Computed values

Sn at the coincidence interface of Ir(111) with N-terminated TiN(111), one solute atom per 1.02 nm², matched at 16:13 surface cells, rotated by 13.9°, TiN strained by 0.8% and 0.8% by RPBE (remark: not checked against measurements; an idealized interface, with no sites tried inside the TiN) -> segregation energy from a substitutional site in bulk Ir (negative if bound) (most stable site) -1.43 eV